Simulation summary

| Compound | Symmetry | System | Functional | Remark | Result | experiment |
|---|---|---|---|---|---|---|
| KGeP | R3m | - | r2SCAN | - | hole effective mass (harmonic mean over directions) 0.411 mₑ | - |
| Cu4Hg | I4/m | uniaxial strain ∥ [110]: -2% | PET-OMat-S (machine-learned potential) | - | V/N 13.8 A^3/atom | - |
| Mn2Fe2In3Ga | Fmmm | - | MS-PBEl | not the ground state | electronic density of states near the Fermi level (within about 0.4 eV) 0.422 states/eV per atom; degree of spin polarisation around E_F -4.17 %; maximum site-projected spin moment 3.452 μ_B | - |
| Zn4CdS2Te3 | R3m | - | OFR2 | - | calculated direct gap E_g,dir 0.564 eV | - |
| Al4Ta2Zr | I4/mmm | - | PBEsol | - | V/N 17.2 A^3/atom | - |
| AgNi6Sb | P-6m2 | - | PBEsol | - | V/N 12.2 A^3/atom | - |
| CoGaSn | F-43m | - | r2SCAN | - | electronic density of states near the Fermi level (within about 0.2 eV) 0.639 states/eV per atom; mean carrier speed at the Fermi energy 6.308 10⁵ m/s; Hill shear modulus 45.33 GPa; VRH-averaged elastic modulus E 120.8 GPa; single-crystal elastic constant C11 181.8 GPa; single-crystal elastic constant C12 89.21 GPa | - |
| SrKCO3F | P-6m2 | - | PBEsol | without LO-TO splitting | top zone-centre optical mode 1434 cm^-1 | - |
| ThCr2Si2-type Co2LaP2 | - | pressurized to 4 GPa | LDA | - | net spin moment 0.17 μB per atom | Co2LaP2 (tetragonal, I4/mmm) at ambient pressure: saturation moment per atom 0.156 μB (magnetic measurement) |
| RuAgO4 | I-4 | - | PBEsol | doubtful | lattice constant c 4.879 angstrom | - |
| CsZnSbCl6 | P312 | - | PET-OMat-S (machine-learned potential) | - | Hill shear modulus 5.15 GPa; VRH-averaged elastic modulus E 13.82 GPa; single-crystal elastic constant C11 27.29 GPa; single-crystal elastic constant C12 15.82 GPa; single-crystal elastic constant C13 9.43 GPa; single-crystal elastic constant C33 15.30 GPa | - |
| Sr2CaMg6Sb6 | P-31m | - | PBEsol | - | incompressibility 41 GPa | - |
| α-cristobalite SiO2 | P41212 | - | PET-OMAD-S (machine-learned potential) | - | incompressibility 12 GPa | bulk modulus 11.5 GPa (α-cristobalite (cristobalite I)) |
| InY3N | Pm-3m | +0.75% isotropic strain within the (001) plane | PBEsol | - | electronic density of states near the Fermi level (within about 0.2 eV) 0.386 states/eV per atom; polarization-averaged intraband plasma energy 3.124 eV; in-plane Drude plasma frequency 3.139 eV; intraband plasma frequency ω_p (E ∥ c) 3.095 eV; mean ρ_0 × λ over crystal directions 22.98 10⁻¹⁶ Ω m²; (ρλ)_ab 22.76 10⁻¹⁶ Ω m² | - |
| Lu2TeSeH2 | P-6m2 | (2,2) superlattice | PBEsol | doubtful | static k value 15.8 | - |
| ThK2I6 | P-31m | - | HSE06+D3(BJ) | - | calculated energy gap 4.13 eV | - |